Simulation summary

According to ωB97X-D3(BJ), gaseous MoCp(allyl)(CO)⁺ (doublet, cation of: (allyl)(carbonyl)(cyclopentadienyl)molybdenum) has a Hirshfeld spin population on the allyl ligand of 0.04 and a Hirshfeld spin on the bound CO of 0.01.